First-principles data

HSE06 hybrid DFT gives orthorhombic K2Pt3Te4 in Fmmm, #69 a mean atomic volume of 31.5 Å^3/atom.
DFT (PBEsol) gives trigonal NaLiTiF6 in P312, #149 a computed Eg of 4.92 eV.